Simulation summary

At the r2SCAN meta-GGA level, N-doped Σ3 (111)[1-10] symmetric tilt grain boundary in bcc W (one impurity atom per 0.70 nm²) (remark: not checked against measurements) shows a free-surface segregation energy from an interstitial site in bulk W (negative if bound) (solute at its most stable site on either fracture surface) of -3.08 eV.